Computed values

crystal & method & remark & Ag_Ni defect formation energy (μ_Ag from solid Ag, μ_Ni from ferromagnetic bulk Ni) [eV] & ΔE_seg (this site minus the equivalent site at 4.0 Å depth) [eV] \\
\hline
Ag_Ni in the outermost plane of the ferromagnetic Ni(111) surface & RPBE on rescaled rev-vdW-DF2 geometries & the same calculation in rev-vdW-DF2 missed its lab check on pure metals & 0.10 & -1.07 \\